In2AlPAs2 (Pm, #6) (+2% uniaxial strain along [001], other dimensions held) was studied in HSE06, where its calculated Eg equals 0.90 eV. Sr2ZrPbO6 (P21/c, #14) was studied in SevenNet-0 (machine-learned potential), where its lowest optical-branch frequency at the BZ center (negative for an imaginary mode) equals 73.60 cm^-1. Within BLYP, Sc2IrCo (P4/mmm, #123) (remark: doubtful: it includes the strain energy of another functional's geometry) is found to have a formation energy of -0.80 eV/atom. In2Te2ClBr (Cm) was studied in rVV10 (remark: without LO-TO splitting), where its highest Γ-point phonon frequency equals 274 cm^-1. Na2PbI4 (Imma, #74) (Imma order with 46% unlike pairs) was studied in HSE06, where its volume equals 39.7 Å3/atom. SnPt2MoTe8 (P2/m, #10) was studied in rev-vdW-DF2, where its electronic DOS in a window of about ±0.4 eV centered on the Fermi energy equals 0.585 states/eV per atom. Within r2SCAN, BaLaFe2O5 (P4/mmm, #123) (no spin) (remark: doubtful: it includes the strain energy of another functional's geometry) is found to have a ΔE relative to the FM-initialized calculation of 1610 meV per Fe atom. Within LDA, B2 IrAl (Pm-3m) (+0.75% uniaxial strain along [001]) (remark: doubtful: the average over energy may be far from the value at the Fermi level itself, and can even change the other way) is found to have an electronic DOS in a window of about ±0.2 eV centered on the Fermi energy of 0.349 states/eV per atom.